hcp-Ru STGB (20$\bar{2}$1)[1$\bar{2}$10] with Zn solute, substituting on the most open Ru site, one solute atom per 0.72 nm² by r2SCAN meta-GGA (remark: this method missed its lab check) → ΔE$_{seg}$ (bulk Ru substitutional reference, negative = exothermic segregation) -0.75 eV